| formula | space group | case | method | remark | result |
|---|---|---|---|---|---|
| gas-phase dissociative ionization e⁻ + La(OH)(OiPr)2 → La(OiPr)2⁺ + OH + 2 e⁻ | - | - | PBE0-D3(BJ)//ωB97X-D3(BJ) | not checked against measurements | thermochemical threshold energy at 0 K 9.65 eV |
| O/Au(111) with 10.3 O atoms nm⁻² adsorbed on the originally clean surface | - | 0.87 nm² cell | rev-vdW-DF2//r²SCAN+rVV10 | a rebuilt layer, which a real surface needn't reach; r2SCAN+rVV10 missed its lab check on level shifts | work function 5.98 eV; change in work function from the unmodified surface 0.54 eV |
| reactant complex (RC) for the ligand-exchange reaction WO2Cl2 + Ga(CH3)3 → WO2(CH3)Cl + Ga(CH3)2Cl in the gas phase | - | singlet | ωB97X-D3(BJ) | - | W-Cl distance (bond that the reaction breaks) 2.28 Å; W-Cl Mayer bond order (bond that the reaction breaks) 1.09; Ga-C distance (bond that the reaction breaks) 2.12 Å; Ga-C Mayer bond order (bond that the reaction breaks) 0.60; W-C distance (bond that the reaction forms) 2.53 Å; W-C Mayer bond order (bond that the reaction forms) 0.45 |
| vacancy-compensated N-doped tetragonal Hf0.5Zr0.5O2 (P42/nmc), with N on 3.12% of anion sites and vacancies on 1.56% of O sites | - | clamped to the polar phase's (111) plane at -2% biaxial strain, in its own lowest orientation, one quasi-random Hf16Zr16O61N2 cell | LDA | the same calculation in r2SCAN+rVV10 missed its lab check | energy relative to the polar Pca21 film -5.3 meV per formula unit |
| amorphous In-Ga oxide (In:Ga = 1:1) | - | O atom (neighbours Ga at 1.86 Å (which has 4 O), Ga at 1.95 Å (4 O), In at 2.06 Å (6 O); 2.61 Å from the defect) at an O vacancy holding two H (charge 0; as two H on metals; the missing O was bonded to 2 In and 1 Ga; nearest metals Ga at 1.7 Å, In at 2.2 Å, In at 2.2 Å, In at 3.6 Å and Ga at 3.7 Å) | HSE06 on r²SCAN geometries | such values missed their lab check; a learned potential made the glass | quadrupole coupling C_Q of ¹⁷O 6.16 MHz; field-gradient asymmetry η 0.15 |
| amorphous Mo2C with one added Zr atom | - | relaxed from the largest voids, mean over sites | r2SCAN | a learned potential made the glass | Bader charge of Zr (at rest) 1.59 e; Bader volume of Zr (at rest) 12.7 Å³; magnetic moment of Zr (at rest) 0 μB; distance from Zr to its nearest atom (at rest) 2.30 Å |
| HfZrO4 | Pc | Ta on Hf's site next to a vacancy of O, polar orthorhombic phase, Hf and Zr in alternate (001) planes, charge -1, on the O site with 2 Hf at 2.12 to 2.24 Å and 2 Zr at 2.15 to 2.26 Å, atom: O with 1 Ta at 1.96 Å and 2 Zr at 2.08 to 2.14 Å, 2.0 Å from the defect | HSE06 ΔSCF on r²SCAN geometries | such values missed their lab check | core-level O 1s binding-energy shift (relative to the same site in the perfect crystal) 0.32 eV; core-level O 1s binding-energy shift (relative to the mean over O's sites in the perfect crystal) 0.08 eV |
| hafnium(IV) silicate | I41/amd, no. 141 | oxygen vacancy paired with substitutional yttrium on the hafnium site, charge 0, spin 1/2, about Cs symmetry, nucleus: Si with 3 O at 1.61 to 1.62 Å, with the most spin | HSE06 | this charge is never the stable one | net spin on the atom (in its Voronoi cell) 0.554 electrons; net s spin on the atom (in its PAW sphere) 0.062 electrons; net p spin on the atom (in its PAW sphere) 0.120 electrons; net d spin on the atom (in its PAW sphere) 0.026 electrons |
| Nb on Ru's site in amorphous Ru80P20 | - | mean over sites | r2SCAN | not checked against measurements; a learned potential made the glass; sites were chosen for an easy hop of the host's atom | binding energy to a neighbouring Ru vacancy (positive if they attract) 0.23 eV; barrier to hop into a neighbouring Ru vacancy 0.48 eV |
| bare (100) facet of NiO | - | reaction Ni* + 2 HCl(g) + 2 pyridine(g) → Ni vacancy holding 2 H + NiCl2(py)2(g) (py = pyridine) at a top Ni atom (originally bonded to 5 O), 1.38 nm² cell | ωB97M-V//r²SCAN+rVV10 | not checked against measurements; a structure isn't fully relaxed; another spin state is close in energy | overall reaction energy per atom removed -1.82 eV |
| wolfram | Im-3m, no. 229 | ordered alloy with bismuth at a site fraction x = 1/16 on the tungsten sublattice, neutral W15Bi cell of symmetry Pm-3m | r2SCAN | good to about 1 Å³ | volume change per Bi atom (from the pure host) 6.1 Å³ |
| the gas-phase reaction Hf(CH3O)(MeCp)2(CH3) + SiH(NH2)3 → HfH(MeCp)2(CH3) + Si(NH2)3(OCH3) | - | second reactant: a molecular model of a hydride on nitride; surface modeled: silicon nitride | ωB97M-V//ωB97X-D3(BJ) | not checked against measurements; the saddle lies below the separated products; part of the path wasn't followed, so the barrier may be higher | transition-state enthalpy at 298 K (relative to the separated reactants, singlet path) 11.3 kJ/mol |
| amorphous In-Ga-Zn oxide (In:Ga:Zn = 2:3:1) | - | In atom (bonded to 6 O; 3.24 Å from the defect) at interstitial H (charge -1; as H on metal; nearest metals Ga at 1.5 Å, Ga at 2.5 Å, Ga at 2.7 Å, In at 2.9 Å and In at 3.2 Å) | r2SCAN | not checked against measurements; a learned potential made the glass; usually not the lowest form at this charge; without the cell's charged background, about 0.2 eV higher per unit of positive charge; with the core hole its sign may differ | initial-state In 1s binding-energy shift (relative to its element's mean in the defect-free film) -0.09 eV; initial-state In 1s binding-energy shift (relative to the same atom without the defect) 0.06 eV |
| transition state of the gas-phase protolysis Sc(Me-amd)Cp2 + HCl → ScCp2Cl + HMe-amd | - | singlet path, step 2 of 2; HMe-amd: N,N'-dimethylacetamidine, Me-amd: N,N'-dimethylacetamidinate | ωB97X-D3(BJ) | - | H-N distance (bond that the reaction forms) 1.07 Å; H-N Mayer bond order (bond that the reaction forms) 0.71 |
| trinickel aluminide | Pm-3m, no. 221 | chemical (antisite) disorder, long-range order parameter 0.00, where 1 is ordered and 0 random, begun with parallel moments | PBEsol | any ferromagnetism of this host is weak, and may not be real | density of states at the Fermi level 0.96 states/(eV atom); energy above the perfect crystal 0.125 eV/atom |
| ligand-exchange pathway from Co(CH2CHCH2)(CO)3 + SiH(CH3)3 to CoH(CO)3 + Si(CH2CHCH2)(CH3)3 in the gas phase | - | - | ωB97X-D3(BJ) | - | activation entropy at 298 K and 1 bar (from separated reactants, singlet path) -182.5 J/(mol K); zero-point contribution to the activation enthalpy (from separated reactants, singlet path) 3.1 kJ/mol |
| Al3Sc | Pm-3m | L12 structure, in biaxial tension in (111), equal strains in the plane, free along its normal | PBEsol | - | mean in-plane true stress (at 0.8% biaxial strain) 1.69 GPa; mean in-plane true stress (at 2% biaxial strain) 3.91 GPa; mean in-plane true stress (at 4% biaxial strain) 6.78 GPa; mean in-plane true stress (at 6% biaxial strain) 9.01 GPa; mean in-plane true stress (at 8% biaxial strain) 10.7 GPa; mean in-plane true stress (at 10% biaxial strain) 11.9 GPa |
| reaction Ru(dmpd)2* + H* → Ru(dmpd)* + Hdmpd* on Ru(0001) precovered with 5.0 H per nm² | - | 1.59 nm² cell, Hdmpd: 2,4-dimethyl-1,3-pentadiene, dmpd: 2,4-dimethylpentadienyl | r²SCAN+rVV10//rev-vdW-DF2 | the same calculation in rev-vdW-DF2 missed its lab check on clean surfaces' barriers; the search may have missed a lower arrangement of the layer; only an estimate, as no saddle converged | activation barrier from the separately adsorbed reactants 0.70 eV |
| single Mo adatom at a close-packed step on vicinal Pd(100) | - | - | RPBE | the same calculation in r2SCAN+rVV10 missed its lab check on barriers; the adatom is metastable, as it's lower once it enters or rearranges the surface; it may sink or react before it hops; the slab's magnetism may be an artefact | hopping barrier on the upper terrace 1.438 eV; hopping barrier along the step's foot 0.918 eV; barrier for descending the step by a hop, from its upper edge 1.906 eV; Ehrlich-Schwoebel barrier by a hop (descent saddle less terrace saddle) 0.468 eV; barrier for descending the step by exchange, from its upper edge 0.017 eV; Ehrlich-Schwoebel barrier by exchange (descent saddle less terrace saddle) -1.421 eV |
| encounter complex in the gas-phase protolytic reaction of MoO2Cl2 with CH3CH2OH yielding MoO2(CH3CH2O)Cl and HCl | - | singlet | ωB97X-D3(BJ) | - | H-Cl distance (bond that the reaction forms) 2.57 Å; H-Cl Mayer bond order (bond that the reaction forms) 0.00 |
| gaseous SiF3(StBu) | - | name: (tert-butanethiolato)trifluorosilane | binary-encounter-Bethe (BEB) theory on G0W0 levels//ωB97X-D3(BJ) | not checked against measurements | electron-impact ionization rate coefficient (Maxwellian electrons, kT = 2 eV) 2.8e-16 m³/s; electron-impact ionization rate coefficient (Maxwellian electrons, kT = 3 eV) 2.7e-15 m³/s; electron-impact ionization rate coefficient (Maxwellian electrons, kT = 5 eV) 2e-14 m³/s; electron-impact ionization rate coefficient (Maxwellian electrons, kT = 10 eV) 1.2e-13 m³/s |
| an extra Rh atom in amorphous Si2N2O | - | charge +2, Fermi level at mid-gap, mean over cells' lowest sites | HSE06 on r²SCAN geometries | not checked against measurements; a learned potential made the glass; the guest binds to a flaw of the glass in some cells | solution energy (against a free Rh atom) -0.29 eV |
| amorphous multicomponent oxide with In, Ga and Zn cations in a mole ratio of 1:2:1 | - | O atom (bonded to 2 In and 1 Ga; 2.56 Å from the defect) at an O vacancy (charge 0; the missing O was bonded to 1 In and 2 Ga; nearest metals Ga at 1.5 Å, Ga at 1.6 Å, In at 2.3 Å, Zn at 2.9 Å and Zn at 2.9 Å) | HSE06 on r²SCAN geometries | such values missed their lab check; a learned potential made the glass | quadrupole coupling C_Q of ¹⁷O 6.93 MHz |
| cubic yttrium sesquioxide | Ia-3, no. 206 | substitutional zirconium on the yttrium site paired with substitutional aluminum on the yttrium site, charge 0, spin 1/2, on the Y site with 6 O at a mean 2.28 Å and the Y site with 6 O at a mean 2.28 Å, about C1 symmetry | HSE06 | - | net spin on all the Al atoms 0.01 electrons; net spin on all the O atoms 0.38 electrons; net spin on all the Y atoms 0.62 electrons; net spin on all the Zr atoms 0.00 electrons |
| polar orthorhombic HfO2 (space group Pca2_1) with 6.25% of the cations replaced by Y and 6.25% by V | - | stress-free, one quasi-random Hf28Y2V2O64 cell, lowest unconstrained path found for polarization reversal in 32 formula units | LDA | not checked against measurements; the saddle is unconfirmed | switching barrier 19.3 meV per formula unit |
| Si30C10O55H30 supercell representing OSG (SiCOH) with 1 terminal methyl per 3 Si | - | reaction Si-CH3 + CH3OH → Si-OCH3 + CH4 of one molecule with one Si-CH3 bond, lowest found in a search over such bonds | r²SCAN+rVV10 | this method missed its lab check on reaction energies; the glass is a bond-switching model | reaction energy (from the free gas and the empty glass, with the by-product removed to the gas, negative if favourable) -1.41 eV |
| fourth transition state in the aqueous cleavage of the Si-Si bond of SiF3-Si(SiH3)(GeH3)2 (a cluster model of SiGe) by HF2⁻ | - | 3 further explicit waters, etchant at 1 mol/L, associative path; at this point: Si-O forms and H transfer | B3LYP-D4/C-PCM | - | Si-Si distance (bond to the leaving group) 4.989 Å; magnitude of the imaginary frequency 72 cm-1; Si-O distance (forming bond) 3.102 Å; angle between the forming bond and the bond to the leaving group 40 degrees |
| amorphous InGaZnO4 with a surface OH density of 6.9 nm⁻² | - | surface O atom (bonded to Ga, and to Si of the adsorbate; 0.4 Å above the adsorbate-free surface's top heavy atom) beside the adsorbed product of the step O-SiHCl2* + H2O → O-SiHCl(OH)* + HCl (earlier: SiHCl3 binds at O-H and loses Cl as HCl), coverage 0.86 per nm² | r²SCAN ΔSCF on r²SCAN+rVV10 geometries | its lab check passed, but had no case like this; one small patch, and a learned potential made the glass; the surface is metastable, as it has a lower form; the product may have lower forms | core-level O 1s binding energy (from the vacuum level of the adsorbate-free surface, calibrated to one measured line) 536.11 eV; core-level O 1s binding-energy shift (relative to the substrate's own line) 1.56 eV; initial-state part of the O 1s shift (relative to the substrate's own line) 0.30 eV; final-state (screening) part of the O 1s shift (relative to the substrate's own line) 1.26 eV |
| CCHCHCO* dissociation into CHCHC* and CO* on Ir(100) | - | - | rev-vdW-DF2 | this method missed its lab check | activation barrier from the adsorbed reactant 0.79 eV |
| low-cristobalite SiO2(101) (single-silanol coverage: 4.9 nm⁻²) | - | band of the O-H stretch of hydrogen-bonded OH bonded to Si (the 3rd highest in wavenumber of 3 such; one mode per cell) at the reacting site after the step O-SiMe3* + Sn(NMe2)4 → O-Sn(NMe2)3* + SiMe3(NMe2) (earlier: SiMe3(NMe2) binds at O-H and loses NMe2 as HNMe2), 1.6 nm² cell | r²SCAN+rVV10 | the product may have lower forms | mean length of the stretching bonds 1.004 Å; Cartesian force constant between the bond's two atoms (along the bond) 30.9 eV/Å²; hydrogen-bond length from H to N 1.70 Å |
| non-crystalline In-Ga oxide of metal composition In:Ga = 2:1 | - | In atom (bonded to 6 O at 2.10 to 2.34 Å), defect-free, quenched sample 6 | HSE06 on r²SCAN geometries | such values missed their lab check, which had only other elements; a learned potential made the glass | quadrupole coupling C_Q of ¹¹⁵In 109 MHz |
| lead zirconate titanate 50/50 | R3m, no. 160 | manganese interstitial | r²SCAN with HSE06 band edges | a lower state may be missing; such peaks were too low in GaN | emission peak if radiative (hole capture at charge +2) 2.02 eV |